Computed values

* gaseous ReBr4, name: rhenium tetrabromide: ωB97X-D3(BJ) charge on the Re atom from Hirshfeld population analysis (HPA) 0.32 e, Hirshfeld net atomic charge on each bromine -0.08 e, Re Hirshfeld spin population 2.24, Hirshfeld atomic spin population of each Br 0.19
* gaseous ReH3⁻, quartet, anion of: rhenium trihydride: ωB97X-D3(BJ) (remark: the ion may have a lower form) charge on the Re atom from Hirshfeld population analysis (HPA) -0.39 e, Hirshfeld q_min(H) -0.25 e, most positive stockholder (Hirshfeld) charge of any H atom -0.18 e, Re Hirshfeld spin population 2.95, min. Hirshfeld spin on one H atom 0.01, maximum Hirshfeld spin population on a single H atom 0.03
* gaseous ReF3, name: rhenium trifluoride: ωB97X-D3(BJ) charge on the Re atom from Hirshfeld population analysis (HPA) 0.51 e, Hirshfeld net atomic charge on each fluorine -0.17 e, Re Hirshfeld spin population 1.75, Hirshfeld atomic spin population of each F 0.09
* gaseous ReBr2⁻, quintet, anion of: rhenium dibromide: ωB97X-D3(BJ) charge on the Re atom from Hirshfeld population analysis (HPA) -0.21 e, Hirshfeld net atomic charge on each bromine -0.39 e, Re Hirshfeld spin population 3.69, Hirshfeld atomic spin population of each Br 0.15
* gaseous ReBr4⁻, quintet, anion of: rhenium tetrabromide: ωB97X-D3(BJ) charge on the Re atom from Hirshfeld population analysis (HPA) 0.24 e, Hirshfeld net atomic charge on each bromine -0.31 e, Re Hirshfeld spin population 3.36, Hirshfeld atomic spin population of each Br 0.16
* gaseous ReCl3, name: rhenium trichloride: ωB97X-D3(BJ) charge on the Re atom from Hirshfeld population analysis (HPA) 0.47 e, Hirshfeld q_min(Cl) -0.16 e, most positive stockholder (Hirshfeld) charge of any Cl atom -0.15 e, Re Hirshfeld spin population 3.36, min. Hirshfeld spin on one Cl atom 0.17, maximum Hirshfeld spin population on a single Cl atom 0.23
* gaseous Re(O)Me⁺, quartet, cation of: methyloxorhenium: ωB97X-D3(BJ) (remark: a ground state's spin is unsure) charge on the Re atom from Hirshfeld population analysis (HPA) 1.00 e, charge on the O atom from Hirshfeld population analysis (HPA) -0.13 e, sum of Hirshfeld atomic charges over the CH3 ligand 0.13 e, Re Hirshfeld spin population 2.84, O Hirshfeld spin population 0.06, integrated Hirshfeld spin density on the methyl group 0.10
* gaseous ReO3H⁻, doublet, anion of: hydridotrioxorhenium: ωB97X-D3(BJ) charge on the Re atom from Hirshfeld population analysis (HPA) 0.46 e, Hirshfeld q_min(O) -0.48 e, most positive stockholder (Hirshfeld) charge of any O atom -0.45 e, charge on the H atom from Hirshfeld population analysis (HPA) -0.09 e, Re Hirshfeld spin population 0.58, min. Hirshfeld spin on one O atom 0.04